{"formula": "Co4GeSi3", "sg": "R3", "case": "at 2.5 GPa", "xc": "GFN1-xTB (tight binding)", "volume [Å³ per atom]": 11.4}
{"formula": "ZrTi3NbN5", "sg": "I4mm", "case": "-1.2% biaxial strain in the (001) plane", "xc": "r²SCAN", "remark": "doubtful", "energy relative to the unstrained cell [meV/atom]": 7.088}
{"formula": "La3Ti2N3O4", "sg": "I-4m2", "case": "-4.5% biaxial strain in the (001) plane, other dimensions held", "xc": "GGA-PBE", "computed band gap [eV]": 1.12}
{"formula": "WVS4", "sg": "P-6m2", "xc": "PBE+D3(BJ)", "density of states within about 0.2 eV of the Fermi level [states/eV per atom]": 0.295, "spin polarisation near the Fermi level [%]": -38.46, "largest spin moment on one atom [μB]": 0.682}